First-principles data

methylated amorphous SiO$_2$ as a model for SiOCH, with 2.8 Si–CH$_3$ nm⁻² and 1.4 OH nm⁻², reaction O-H* + GeH4 → O-GeH3* + H2, A = 1.45 nm² per cell | rev-vdW-DF2//r²SCAN+rVV10 (remark: r2SCAN+rVV10 missed its lab check on barriers; one patch of a glass that a learned potential made; the slab may have a lower form) | reaction barrier from the adsorbed state 1.95 eV | energy of the transition state with respect to the separated reactants 1.66 eV